DFT results

compound & symmetry & case & method & remark & result \\
\hline
subsurface interstitial N under the Si-terminated ZrSi2(021) surface & - & axes c < a < b, the most weakly bound atom of an adsorbed layer of 9.8 N atoms/nm² (6 per cell), with the others left on the surface, most stable site up to 2.58 Å deep & rev-vdW-DF2 & the layer reconstructs the surface, and other reconstructions may be lower; metastable, as a structure with one of the layer's atoms under the surface lies lower & magnitude of the largest host-atom displacement from all N in the simulation cell 1.24 angstrom; host deformation energy E$_{def}$ (per cell, all N atoms combined) 4.85 eV \\
low-density a-InGaZnO$_4$ (ρ = 5.53 g/cm³) & - & O atom (bonded to 3 In and 1 Zn; 2.70 Å from the defect) at an O vacancy holding one H (charge -1; as H on metal; the missing O was bonded to 3 In and 1 Zn; nearest metals Zn at 2.1 Å, In at 2.3 Å, In at 2.5 Å, In at 2.5 Å and In at 2.8 Å) & r²SCAN & such values missed their lab check; a learned potential made the glass; it may ionize in a larger cell; metals trap two of the electrons, and in HSE06 such forms are almost never as stable as charge +1 & ¹⁷O QCC (C_Q) -2.81 MHz; EFG asymmetry parameter η 0.48 \\
NH$_2$/NH-terminated a-Si$_3$N$_4$ (4.3 NH$_2$ nm⁻², 4.3 NH nm⁻²) & - & etch step (*N)3Si(OH) + H2O(g) → (*N)2Si(OH)2 + *NH (H2O breaking the Si-N back bond), at the Si atom initially bonded to one O (1.65 Å) and three N (1.73, 1.78, 1.79 Å), 1.79 Å bond cleaved, 1.16 nm² surface cell & rev-vdW-DF2//r2SCAN+rVV10 & not checked against measurements; its edge-sharing tetrahedra may be unusually reactive; one patch of a glass that a learned potential made; one site of one small amorphous model; the surface is metastable, as it has a lower form & reaction energy from separated reactants to product -1.52 eV \\
reaction Co(tmeda)* → Co(CH3N(CH2)CH2CH2N(CH3)CH3)* + H* on Co/Si-terminated CoSi2(110) & - & tmeda: tetramethylethylenediamine & harmonic transition-state theory on rev-vdW-DF2 & this method missed its lab check on barriers & log10(k$_f$/s⁻¹) at 200 °C 3.4; log10(k$_f$/s⁻¹) at 300 °C 5.3; log10(k$_f$/s⁻¹) at 400 °C 6.6; log10(k$_{rev}$/s⁻¹) at 300 °C, per site at unit coverages 4.5 \\
tantalum nitride (TaN) & Fm$\bar{3}$m, No. 225 & unsupported (100) film with a thickness of 2.2 nm, made, conduction along [001] at 300 K, 10 atomic planes thick & PBEsol on rescaled r2SCAN geometries & not checked against measurements & ballistic conductance normalised to width 27.2 G₀/nm; ballistic conductance per unit area 0.963 ×10¹⁵ S/m²; Sharvin conductance per unit area relative to the bulk value 0.642; conductivity normalised by its bulk value at the same constant τ 0.461 \\
monoclinic ZrO2 & P21/c & C on O's site next to Cl on O's site, charge -2, spin 1/2, on the O site with 4 Zr at a mean 2.21 Å and the O site with 3 Zr at a mean 2.09 Å, about C1 symmetry, nucleus: Cl with 3 Zr at 2.41 to 2.64 Å, 2 O at 2.63 to 2.69 Å and 1 C at 2.72 Å, part of the defect, 2.41 Å from the atom with the most spin & HSE06 & the isotropic part lacks core polarization; in a test radical the isotropic part was over 25% off the all-electron value & Fermi contact term for ³⁵Cl -2.95 MHz; b(³⁵Cl) (with A∥ = a + 2b) -0.41 MHz \\
gas-phase dissociative ionization e⁻ + Si(OMe)3(dmae) → Si(OMe)3⁺ + dmae + 2 e⁻ & - & dmae: 2-dimethylaminoethoxo & B2GP-PLYP-D3(BJ)//ωB97X-D3(BJ) & not checked against measurements & thermochemical threshold E$_{th}$(0 K) 11.37 eV \\
Co & P63/mmc & step along [-12-10] (that of faces tilted towards (0001)) on the (10-11) surface, unreconstructed, terrace ending in a close pair of planes, one layer high, from the vicinal (30-34) surface with terraces 14.5 Å wide, lowest-energy edge termination in PBEsol, whose least coordinated atom is Co with 7 neighbours & LDA on rescaled PBEsol geometries & the same calculation in r2SCAN+rVV10 missed its lab check; depends on the convention for the terraces' area, here their perpendicular projection & step energy per repeat unit along the edge 289 meV; E$_{step}$ per unit length 119.1 meV/Å \\
perovskite CaTiO3 with 4 Ba for Ca and 4 Zr for Ti in 8 formula units & - & one quasi-random cell, stress-free, space group P1 & DD-PBE0 on r2SCAN+rVV10 geometries & not checked against measurements & computed band gap E$_g$ 4.35 eV \\
crystalline silicon (Fd-3m) with 3.9×10²⁰ cm⁻³ of magnesium impurities occupying 0.781% of the lattice sites & - & periodic dopants in charge state q = 0, undoped lattice parameters from r2SCAN, w/o SOC & TASK on r2SCAN geometries & not checked against measurements; its carriers are neither clearly free nor bound; the valence band edge is ill-defined & computed centre of gravity of the minority-spin impurity band in the band gap above the top of the valence band 0.32 eV; computed low-energy edge of the spin-minority impurity band (IB) in the forbidden gap, measured from the VB top 0.20 eV; computed upper edge of the minority-spin impurity band in the gap, measured from the valence band maximum 0.45 eV; occupation of the minority-spin impurity band in the band gap 6 %; projection of the spin-down (minority) in-gap impurity band onto the Mg atom 5 %; proportion of the impurity-induced minority-spin gap states on the magnesium atom's nearest neighbours 35 % \\
surface reaction HCOOH_ads → COOH_ads + H_ads on Mo(321) with 7.2 × 10¹⁴ cm⁻² of preadsorbed Cl & - & periodic surface cell of 1.11 square nanometres & optB88-vdW//rev-vdW-DF2 & not checked against measurements; the layer rearranges into a higher form than its reference, and a lower one may exist & surface reaction energy ΔE, each adsorbate in its own cell -0.49 eV \\
interstitial oxygen in amorphous indium gallium oxide (In:Ga = 3:1) & - & site average & HSE06 & a learned potential made the glass; not checked against measurements; it may sooner change its charge at most sites; a lower hop is often missed & lowest single-hop barrier (charge 0, the O-O bond passes to another pair of O) 1.45 eV \\
reaction Ru(dmbd)(CO)3(g) + 5/4 CH3OH(g) → Ru(s) + 5/4 dmbd(g) + 3/2 CO2(g) + 5/4 HCHO(g) & - & dmbd: 2,3-dimethylbutadiene & ωB97M(2) with measured sublimation enthalpies & the same calculation in ωB97M-V missed its lab check & ΔH$_r$ at 298 K 0.96 eV \\
free-standing ($\bar{1}$11) slab of monoclinic (P21/c) ZrO$_2$ with 6 cation layers & - & 2 Zr of the outermost cation layer replaced by Dy, with 1 O vacancy, per 44 Å² cell, no adsorbates & LDA on r2SCAN+rVV10 geometries & not checked against measurements & incorporation energy per Dy dopant from C-type Dy$_2$O$_3$, with monoclinic ZrO$_2$ as by-product -0.345 eV per Dy; change in vacuum-level offset upon doping (face nearer the dopants minus far face) -0.94 eV \\
MoSi2 & I4/mmm & Pd migration by the vacancy mechanism, on Mo's site, paired with a vacancy of Mo & r²SCAN & - & Bader charge on Pd in the most stable configuration -0.64 e; Pd magnetic moment in the lowest-energy configuration 0 μB; ΔV$_{rel}$ (ground state) -1.0 Å3; nearest palladium-silicon separation in the lowest-energy state 2.58 angstrom; nearest palladium-molybdenum separation in the lowest-energy state 3.16 angstrom \\
wet-chemical scission of the tin silicate model compound SiF$_3$–OSn(OH)$_3$ at its Si–O linkage by F⁻ in aqueous medium & - & associative attack at 1 molar etchant, with 3 more water molecules included explicitly & ωB97M-V/SMD//B3LYP-D4 & this method missed its lab check; in ωB97M-V/SMD it lies below a neighboring minimum, so is no barrier from that side; includes the metal's uptake of water; the metal may hold too few waters; forms with a further bridge, which can be much lower, were left out & Gibbs free energy of the fourth transition state (H transfer) relative to the separated reactants at 25 °C -76.6 kJ mol⁻¹ \\